Compound, Symmetry, System, Functional, Remark, Surface energy [J/m²], lab value
(11-20)-oriented HfNbCN surface, "R3m, No. 160", 9.4 Å film, LDA, -, 3.3, -
(010)-oriented SrCuFeO3 surface, "Amm2, No. 38", 7.9 Å film, MACE-MPA-0 (machine-learned potential), -, 0.8, -
(11-20)-oriented In2BPSb2 surface, "P3m1, No. 156", 4.2 Å film, PBE+D3(BJ), doubtful: it includes the strain energy of another functional's geometry, 0.5, -
ZrTiN2, R-3m, "(10-10) surface, 3.6 Å film", GGA-PBEsol, -, 2.9, -
CoAl, C2/m, "(001) surface, 7.8 Å film", r²SCAN, doubtful: it includes the strain energy of another functional's geometry, 2.0, -
(010)-oriented TiVO4 surface, "Cmmm, No. 65", 13.1 Å film, PET-OMat-S (machine-learned potential), -, 0.4, -
(100)-oriented ordered Ge0.5Si0.5O2 surface, "Cmmm, No. 65", 9.2 Å film, MACE-MPA-0 (machine-learned potential), -, 1.2, -
(110)-oriented YPtZn surface, "I4mm, No. 107", 7.5 Å film, GGA-PBEsol, -, 1.0, -
(001)-oriented Au4Ag surface, "Immm, No. 71", 22.1 Å film, GGA-PBE, -, 0.9, -
Pb3SnSeTe3, P4/mmm, "(110) surface, 12.9 Å film", GGA-PBE, -, 0.1, -
titanium dioxide(B), "C2/m, No. 12", "(110)-oriented surface, 7.2 Å film", r²SCAN, -, 0.7, "TiO2 (rutile, P42/mnm): mean surface energy 2.2 J/m² (anhydrous surface)"
ZrTiO4, C2/m, "(100) surface, 15.4 Å film", rigid-ion Morse (force field), -, 1.6, -
B2 HfRu, Pm-3m, "(110) surface, 11.3 Å film", vdW-DF-cx, -, 2.8, -
ZrSi2, Fddd, "(110) surface, 4.4 Å film", GGA-PBEsol, doubtful: it includes the strain energy of another functional's geometry, 2.0, -
(0001)-oriented Cu3Sn surface, "P6_3/mmc, No. 194", 6.5 Å film, WC, doubtful: it includes the strain energy of another functional's geometry, 1.4, -
(11-20)-oriented RuIr surface, "P-6m2, No. 187", 8.1 Å film, BLYP, doubtful: it includes the strain energy of another functional's geometry, 2.4, -